First-principles data

Crystal, Symmetry, Case, Theory, Remark, one-shot GW effective mass of holes in the heaviest direction [m_e]
GeO₈Th₃, P4/nbm, "start: r²SCAN, carriers: holes", G₀W₀@r2SCAN, or more, 50
O₁₂Ra₄SnTi₂Zr, P6₃mc, -, G₀W₀@r2SCAN, or more, 50